Si(001)-(2×1)-H surface, reaction GaCl3(g) + H* → GaCl2* + HCl(g) (exchange with a surface group; the two bonds swap partners) at a surface Si atom, 2.36 nm² cell by transition-state theory on rev-vdW-DF2//r2SCAN+rVV10 (remark: not checked against measurements) -> log10 of the rate of crossing the barrier in s⁻¹ (from the gas at 1 Torr, per free site, 400 °C) -1.9, log10 of the rate of crossing the barrier in s⁻¹ (from the gas at 1 Torr, per free site, 600 °C) -0.8, log10 of the rate of crossing the barrier in s⁻¹ (from the gas at 1 Torr, per free site, 800 °C) -0.2, log10 of the rate of crossing the barrier in s⁻¹ (from the gas at 1 Torr, per free site, 1000 °C) 0.3, log10 of the rate constant of crossing the barrier in s⁻¹ (from the adsorbed state, 400 °C) 5.1, log10 of the rate constant of crossing the barrier in s⁻¹ (from the adsorbed state, 600 °C) 7.0
uncovered (110) face of molybdenum, C atom (in C4H9S; bonded to 2 H and 2 C; the lower in binding energy of 2 such) of reacted BuSH (split into C4H9S (on Mo) and H (on Mo)), coverage 0.89 per nm² by r2SCAN ΔSCF on r2SCAN+rVV10 geometries (remark: its lab check passed, but had no case like this; other products may be lower) -> core-level C 1s binding energy (from the Fermi level, calibrated to one measured line) 284.86 eV
HBr attack on a WO2(OH)-OWO2OH cluster representing WO3 with W–O bond rupture in aqueous medium, 3 further explicit waters, etchant at 1 mol/L, its parts already together, a path on which the metal first binds the new group by PBE0-D3(BJ)/SMD//B3LYP-D4 (remark: this method missed its lab check; the change with temperature is unreliable; the metal has fewer neighbors than in many solids, so may react far more easily than its film; the metal may hold too few waters; ωB97M-V's barriers on metals are below measured ones; forms with a further bridge, which can be much lower, were left out) -> log10 of the Eyring rate per bond in s⁻¹ (80 °C, 1 mol/L of preassociated etchant) 3.7
RuOI2⁻(g) → RuOI⁻(g) + I(g) by ωB97M-V//ωB97X-D3(BJ) (remark: not checked against measurements; unsure, as CCSD(T) disagrees) -> dissociation energy at 0 K 2.90 eV
(11-23) twin plane in WC-type WC by GGA-PBEsol (remark: not checked against measurements) -> grain boundary energy 4.058 J/m²
Cl⁻ production by DEA to gas-phase ZrH2Cl with ZrH2 as the neutral fragment by PBE0-D3(BJ)//ωB97X-D3(BJ) (remark: not checked against measurements; a structure keeps a stray imaginary mode) -> thermochemical threshold energy at 0 K 1.73 eV
co-substituted orthorhombic HfO2 (space group Pbcn, No. 60) with 6.25% La occupancy of the cation sites and 3.12% F occupancy of the anion sites, stress-free, one quasi-random Hf30La2O62F2 cell by GGA-PBEsol (remark: not checked against measurements) -> shortest edge of the pseudocubic cell 4.966 Å, middle edge of the pseudocubic cell 5.222 Å, longest edge of the pseudocubic cell 5.727 Å
Si0.5Ge0.5(001)-(2×1) at the Si in-plane lattice parameter (ε = −2.0%), otherwise clean, reaction BH2* → BH* + H* (decomposition of an adsorbed fragment; the group's H moves to a surface Si atom that is three or more bonds from its site, and its B atom bonds to a surface Si atom that is two bonds from its site) at the two atoms of one dimer (Si-BH2 and Si-H), 2.36 nm² cell by rev-vdW-DF2//r2SCAN+rVV10 (remark: not checked against measurements; a state with two lone dangling bonds may have a lower, spin-polarized form; one random arrangement of the alloy; the surface rearranged as it relaxed) -> reaction energy 0.04 eV
amorphous ZrO2 on amorphous SiO2, Zr atom (bonded to 6 O at 1.97 to 2.38 Å; 2.8 Å into the amorphous ZrO2 from the interface) in a stack by r2SCAN ΔSCF on HSE06 geometries (remark: atoms' shifts narrowly missed their lab check; one small model of the interface) -> core-level Zr 3d binding-energy shift (relative to the mean line inside the amorphous ZrO2) 0.20 eV
F adsorbed on clean W(110), coverage 14.2 nm⁻², reaction HF(g) → F(surface) + 1/2 H2(g), 0.85 nm² cell by rev-vdW-DF2//r2SCAN+rVV10 (remark: r2SCAN+rVV10 missed its lab check) -> mean reaction energy (from zero up to this coverage) -1.14 eV
the gas-phase dissociation GeMe3(CF3) → GeMe2(CF3) + CH3 by B2GP-PLYP-D3(BJ)//ωB97X-D3(BJ) (remark: not checked against measurements) -> bond dissociation energy at 0 K 3.45 eV
gaseous Hf(NH2)2(NMe2)2⁺, doublet, cation of: diamidobis(dimethylamido)hafnium by ωB97X-D3(BJ) -> zero-point energy 5.771 eV
the reaction CH3NCHCH* → CH3NCHC* + H* on Co/Si-terminated CoSi(100) by RPBE//rev-vdW-DF2 (remark: not checked against measurements) -> reaction energy (each species adsorbed separately) 0.14 eV
gaseous Ru(dmae)⁻, quintet, anion of: (2-dimethylaminoethoxo)ruthenium by B2GP-PLYP-D3(BJ)//ωB97X-D3(BJ) -> electronic energy of the triplet relative to the quintet 0.41 eV
gaseous ZrBr3, 10 Pa in 100 Pa of N2 by unimolecular rate theory on PBE0-D3(BJ) (remark: the same calculation in ωB97M-V missed its lab check on main-group rates; a ground state's spin is unsure) -> log10 of an upper bound on the total one-step unimolecular decomposition rate in s⁻¹ (100 °C) -46.4, log10 of an upper bound on the total one-step unimolecular decomposition rate in s⁻¹ (200 °C) -33.9, log10 of an upper bound on the total one-step unimolecular decomposition rate in s⁻¹ (300 °C) -25.8, log10 of an upper bound on the total one-step unimolecular decomposition rate in s⁻¹ (400 °C) -20.2
α-aluminum oxide (space group R-3c), complex of a C substitutional on Al and an O interstitial, charge 0, spin 1/2, about C1 symmetry, nucleus: Al with 6 O at 1.82 to 2.05 Å, 1.82 Å from the atom with the most spin by DD-PBE0 on HSE06 geometries (remark: this charge is never the stable one) -> quadrupole coupling eQVzz/h of ²⁷Al -3.61 MHz, net spin on the atom (in its Voronoi cell) -0.004 electrons
a-HfO2 with a surface OH coverage of 6.7 per nm², reaction [C4H4N]* + Hf(NMe2)4 → NMe2* + [C4H4N]Hf(NMe2)3 (Hf(NMe2)4 = tetrakis(dimethylamido)hafnium) at a full inhibitor layer of pyrrole (bound by pyrrole + OH* → C4H4N* + H2O; 3.3 per nm²), 1.19 nm² cell by HSE06-D3(BJ)//r2SCAN+rVV10 (remark: not checked against measurements; one patch of a glass that a learned potential made; other bonds change too) -> reaction energy (from the separated reactants to the separated products) 0.19 eV
amorphous In-Ga-Zn oxide (In:Ga:Zn = 3:1:2), O atom (neighbours Zn at 2.00 Å (which has 4 O), In at 2.12 Å (5 O), In at 2.16 Å (4 O), Zn at 2.49 Å (5 O); 2.7 Å from the defect) at an O vacancy (charge +1; the missing O was bonded to 3 In and 1 Zn; nearest metals Zn at 1.7 Å, In at 2.1 Å, In at 2.4 Å, In at 2.7 Å and In at 3.4 Å) by HSE06 on r2SCAN geometries (remark: not checked against measurements; a learned potential made the glass; it may ionize in a larger cell; this form is never the stable one in HSE06) -> isotropic ¹⁷O hyperfine coupling -62.1 MHz, principal ¹⁷O hyperfine value (smallest in size) -44.9 MHz, principal ¹⁷O hyperfine value (middle in size) -45.0 MHz, principal ¹⁷O hyperfine value (largest in size) -96.3 MHz
CoMo2B2 (space group Immm) by r²SCAN (remark: not checked against measurements) -> squared Drude plasma energy (along a) 17.2 eV², squared Drude plasma energy (along b) 23.2 eV², squared Drude plasma energy (along c) 13.6 eV²
reaction H2* + Br* → HBr* + H* on Si-terminated tetragonal MoSi2(112) by RPBE//rev-vdW-DF2 -> activation barrier from the separately adsorbed reactants 1.13 eV
cyclo[CH2CH2CH2CHCH](ads) → cyclo[CH2CH2CHCHCH](ads) + H(ads) over Al-terminated RuAl (100) by harmonic transition-state theory on r2SCAN+rVV10//rev-vdW-DF2 (remark: the same calculation in rev-vdW-DF2 missed its lab check on barriers) -> log10 of the forward rate constant in s⁻¹ (200 °C) 4.0, log10 of the forward rate constant in s⁻¹ (300 °C) 5.6, log10 of the forward rate constant in s⁻¹ (400 °C) 6.7, log10 of the backward rate constant in s⁻¹ (300 °C, per site at unit coverages) 6.6, log10 of the reaction probability per collision from the gas (300 °C) -4.6
α-quartz silicon dioxide, complex of a H interstitial defect and an O interstitial, net spin 1 μB at charge 0 and 0 μB at charge -1, in a metastable form at charge 0 by r²SCAN (remark: other motions may carry the capture; one vibration describes it poorly; such barriers missed their lab check, and real ones can be far lower) -> Marcus capture barrier (hole capture at charge -1) 0.00 eV
an adlayer of EtCp on Ru(10-11), 0.93 nm² cell by rev-vdW-DF2 (remark: not checked against measurements; a forced packing, past saturation) -> mean formation energy per adsorbate (4.3 per nm², against CH4(g) and H2(g)) 5.86 eV
amorphous Ga-Zn oxide (Ga:Zn = 1:2), O atom (bonded to 4 Zn; 2.13 Å from the defect) at an O vacancy holding one H (charge -1; as H on metal; the missing O was bonded to 4 Zn; nearest metals Zn at 1.6 Å, Zn at 1.8 Å, Zn at 1.9 Å, Zn at 2.1 Å and Zn at 2.9 Å) by r²SCAN (remark: such values missed their lab check; a learned potential made the glass; it may ionize in a larger cell; metals trap two of the electrons, and in HSE06 such forms are almost never as stable as charge +1) -> quadrupole coupling C_Q of ¹⁷O 0.38 MHz, field-gradient asymmetry η 0.45
lanthanum-doped wurtzite Al0.75Sc0.25N (8.33% of cation sites), (0001) film at 0% biaxial strain, one quasi-random Al32Sc12La4N48 cell, single domain by DFT-LDA (remark: not checked against measurements) -> piezoelectric constant e33 2.54 C/m², piezoelectric constant e31 -0.70 C/m², piezoelectric constant e15 -0.47 C/m², piezoelectric constant e31,f of a clamped film -2.12 C/m²
amorphous In-Ga-Zn oxide (In:Ga:Zn = 3:1:1), O atom (neighbours Ga at 1.82 Å (which has 4 O), In at 2.07 Å (5 O), In at 2.09 Å (6 O)), defect-free, quenched sample 4 by LAK ΔSCF on r2SCAN geometries (remark: not checked against measurements; a learned potential made the glass) -> core-level O 1s binding-energy shift (relative to its element's mean in the defect-free film) 0.21 eV
reaction 2 Co(iPr-amd)2(g) + 9 Al(CH3)3(g) + 3/2 H2(g) → Co2Al9(s) + 10 CH3CHCH2(g) + 8 HCN(g) + 21 CH4(g), iPr-amd: N,N'-diisopropylacetamidinate by ωB97M(2) with measured sublimation enthalpies and rev-vdW-DF2's formation energy of the solid (remark: the same calculation in ωB97M-V missed its lab check) -> reaction enthalpy at 298 K 1.96 eV
aqueous cleavage of the Si-Si bond of SiH-Si at a corner of a ten-atom cage cut from silicon and capped with H, as on a (111) face (a cluster model of silicon) by HF, 3 further explicit waters, etchant at 1 mol/L, associative path by r2SCAN-D4/SMD//B3LYP-D4 (remark: this method missed its lab check) -> Gibbs energy barrier at 25 °C (largest rise from the reactants or any minimum reached first) 129.3 kJ/mol, log10 of the Eyring rate per bond in s⁻¹ (25 °C, 1 mol/L of etchant) -9.9
the reaction SiF2I* → SiFI* + F* on Si-terminated MnP-type RhSi(011) (axes b < a < c) by RPBE//rev-vdW-DF2 -> activation barrier from the adsorbed reactant 0.39 eV
twin boundary on the (21-34) plane of hcp Ti by r²SCAN -> shortest Ti-Ti distance 2.59 Å
antipolar Pbca phase of ZrO2 with Ba substituted on 3.12% of the cation sites and 1.56% of the O sites vacant for charge compensation, clamped to the polar phase's (111) plane at +1% biaxial strain, in its own lowest orientation, one quasi-random Zr31BaO63 cell by DFT-LDA (remark: not checked against measurements) -> energy relative to the polar Pca21 film -6.3 meV per formula unit
wurtzite GaN alloyed with Zn and Si at 16.7% and 16.7% of the cation sites, respectively, stress-free, one quasi-random Ga32Zn8Si8N48 cell, uniform polarization reversal through the layered hexagonal structure by DFT-LDA (remark: the same calculation in r2SCAN+rVV10 missed its lab check; real films switch at far lower fields) -> intrinsic coercive field from the path's steepest slope (forward) 43.8 MV/cm, intrinsic coercive field from the path's steepest slope (backward) 44.2 MV/cm